ordered ZnSe0.6Te0.4 (R3m, no. 160) by PBEsol (remark: without LO-TO splitting) -> ω_max(Γ) 235 cm-1
Ag2BeGeS4 (I-4, no. 82), +2.25% shear deformation between [110] and [001] by PET-MAD-S 1.6 (machine-learned potential) -> energy relative to the unstrained structure 0.802 meV atom⁻¹, stress in shear 0.579 GPa
ZrSiP2 (Pm, no. 6) by r²SCAN -> mean atomic volume 17 A^3/atom
Bi2SbS (R-3m, no. 166) by MS-B86bl -> electronic density of states near the Fermi level (within about 0.2 eV) 0.526 states/eV per atom, average Fermi velocity 9.710 10⁵ m/s
NbTiLa2Ge2 (P-4m2, no. 115), +2% (001) biaxial strain, out-of-plane dimension fixed by r²SCAN -> electronic density of states near the Fermi level (within about 0.2 eV) 0.843 states/eV per atom, energy relative to the unstrained structure 10.27 meV atom⁻¹, average in-plane stress (tensile positive) 3.301 GPa
AuAsO4 (I-4) by MACE-MPA-0 (machine-learned potential) -> mean atomic volume 15 A^3/atom
Al2GaN2Sb (P21, no. 4) by LDA -> conduction-band effective mass 0.27 m_e
BiAgK2Rb3Sb (R3m, no. 160) by HSE06 -> mass per unit volume 3.913 g/cm³, average nearest-neighbor distance ⟨d_NN⟩ 3.342 Å, a 6.177 Å, lattice parameter c 29.79 Å, average distance from Sb to the nearest atom 2.691 Å, average distance from Bi to the nearest atom 2.777 Å